DFT results

1. tetragonal CoCu₇ [I4/mmm], neutral copper vacancy (site 3 of 3), cell size N_atoms = 32: DFT (PBEsol) DOS within ~0.4 eV of EF 0.709 states/eV per atom, total magnetization of the cell 0.000 Bohr magnetons, maximum site-projected spin moment 1.323 Bohr magnetons
2. orthorhombic Ru₃AuAl₄ [Pmmm], gallium atom occupying an aluminum lattice site (next to 6 Al and 8 Ru), substituted fraction x = 1/16: r2SCAN-L DOS within ~0.4 eV of EF 0.262 states/eV per atom